DFT results

r²SCAN-D4/SMD//B3LYP-D4 run on aqueous oxidation of the Si-H bond of Si(OSiH3)2(SiH3)-H (a cluster model of silicon's native oxide) by HO2⁻, 1 M etchant, +3 explicit H2O, multi-step oxidation (remark: this method missed its lab check) finished: Gibbs energy of the reactant complex relative to the separated reactants (25 °C) = 26.4 kJ/mol, Gibbs energy of the intermediate relative to the separated reactants (adduct, 25 °C) = -11.5 kJ/mol, Gibbs energy of the second transition state relative to the separated reactants (H-O forms, Si-H breaks, O-O breaks and H transfer, 25 °C) = -1.1 kJ/mol, Gibbs energy of the product complex relative to the separated reactants (25 °C) = -467.0 kJ/mol
transition-state theory on optB88-vdW//r²SCAN+rVV10 run on clean copper (111) surface, 1,3-dimethylimidazol-2-ylidene adsorbed, lateral cell area: 0.88 nm² (remark: not checked against measurements) finished: Arrhenius activation energy of molecular desorption (250 °C) = 1.45 eV, log10 of the rate constant of molecular desorption in s⁻¹ (150 °C) = 0.0, log10 of the rate constant of molecular desorption in s⁻¹ (250 °C) = 3.3, log10 of the rate constant of molecular desorption in s⁻¹ (350 °C) = 5.5, log10 of the rate constant of molecular desorption in s⁻¹ (450 °C) = 7.1
r²SCAN on r²SCAN+rVV10 geometries run on α-cristobalite SiO2(101) with 4.9 single silanols per nm², C atom (in C4H15HfN2O3Si; bonded to 3 H and N; C-N 1.47 Å; one of 3 alike) of the adsorbed product of the step Hf-O-H* + SiH(NMe2)3 → Hf-O-SiH(NMe2)2* + HNMe2 (earlier: HfCl4 binds at O-H and loses Cl as HCl, then H2O replaces the grafted group's Cl with OH, releasing HCl (three times)), coverage 0.61 per nm² (remark: the product may have lower forms) finished: Bader charge of C (ground state) = 0.30 e, Bader charge of C (with the core hole, counting its charge) = -0.79 e, adsorbate's gain of Bader electrons with the core hole (which overstates the charge transfer) = 0.10, range of the initial-state C 1s shifts over the like atoms (highest less lowest) = 0.22 eV
PBEsol on rescaled r²SCAN geometries run on Rh (Fm-3m), free-standing 0.94 nm thick (110) film, 7 atomic layers (remark: functionals differ widely on its moments) finished: density of states at the Fermi level = 1.62 states/(eV atom)
r²SCAN+rVV10 run on amorphous Si3N4 surface with 4.3 NH2 and 4.3 NH groups per nm², surface Si atom (bonded to 3 N, and to O of the adsorbate; 1.4 Å below the adsorbate-free surface's top heavy atom) beside reacted CF3COOH (split into C2F3O2 (on Si) and H (on N)), θ = 0.86 nm⁻² (remark: one small patch, and a learned potential made the glass; the surface is metastable, as it has a lower form; other products may be lower) finished: shortest bond length Si-N = 1.69 Å, longest bond length Si-N = 1.73 Å, bond length Si-O (to the adsorbate) = 1.73 Å
transition-state theory with Eckart tunneling on ωB97M-V//ωB97X-D3(BJ) run on gas-phase ligand exchange Ru(C2H5)Cp(CO)2 + SiH2Cl2 → RuCpCl(CO)2 + SiH2ClCH2CH3 (remark: not checked against measurements; part of the path wasn't followed, so the barrier may be higher) finished: log10 of the rate constant in cm³ molecule⁻¹ s⁻¹ (100 °C, high-pressure limit) = -32.9, log10 of the rate constant in cm³ molecule⁻¹ s⁻¹ (200 °C, high-pressure limit) = -29.2, log10 of the rate constant in cm³ molecule⁻¹ s⁻¹ (300 °C, high-pressure limit) = -26.7, log10 of the rate constant in cm³ molecule⁻¹ s⁻¹ (400 °C, high-pressure limit) = -25.0
ωB97X-D3(BJ) (ωB97X-V for some structures) run on gas-phase proton-transfer reaction WCl6 + CH3OH → W(CH3O)Cl5 + HCl finished: activation entropy at 298 K and 1 bar (from separated reactants, singlet path) = -149.9 J/(mol K), zero-point contribution to the activation enthalpy (from separated reactants, singlet path) = -7.7 kJ/mol
LAK on r²SCAN geometries run on a-InGaZnO (In:Ga:Zn = 3:1:1), Zn atom (bonded to 4 O; 3.40 Å from the defect) at an O vacancy holding one H (charge +1; as H on metal; the missing O was bonded to 3 In; nearest metals In at 2.0 Å, In at 2.1 Å, In at 2.2 Å, In at 3.2 Å and Ga at 3.6 Å) (remark: such values missed their lab check; a learned potential made the glass) finished: quadrupole coupling C_Q of ⁶⁷Zn = 21.7 MHz